DFT results

We ran HISS on GeSi5C6 (space group Pmm2) (in the unit cell of SnSi5C6) and found that its calculated minimum vertical band gap is 2.700 eV.

When InAl2P2Sb (space group I-4m2) (at 2 GPa) is calculated with r2SCANh, the calculated minimum vertical band gap is 1.844 eV.